DFT results

formula	symmetry	system	method	remark	average volume per atom [Å³ per atom]
CoNiGeSi	Pmm2	(100) biaxial strain, ε = -2%	optB86b-vdW	doubtful: it relaxed to a cell whose proportions differ from the given one's by over 8%	12.0
WMoS₂Se₂	P6̄m2	(0001) biaxial strain, ε = -0.5%	r2SCAN+D3(BJ)	-	19.0